Simulation summary

- ordered Hf0.75Ti0.25O2 [No. 121], neutral O monovacancy (3-fold site), pure-element reservoirs, 24-atom supercell: MACE-MPA-0+D3(BJ) (machine-learned potential) ΔE_f 5.36 eV
- 3R-TaS2 [No. 160], two-dimensional (2D) nanosheet, thickness 1 layer: LDA D(E) averaged from about 0.2 eV below to about 0.2 eV above E_F 0.756 states/eV per atom
- VTaNbC3 [No. 44], (010) slab, film thickness 4.4 Å: PET-OMat-S (machine-learned potential) E_surf 1.34 J/m²
- Ta5NbN6 [No. 189]: GGA-PBEsol density ρ 13.33 g/cm^3, average nearest-neighbor distance ⟨d_NN⟩ 2.077 angstrom, unit cell dimension a 5.182 angstrom, cell length c 5.792 angstrom, avg. distance from Ta to its 3 NNs 2.127 angstrom, avg. distance from Nb to its 3 NNs 2.044 angstrom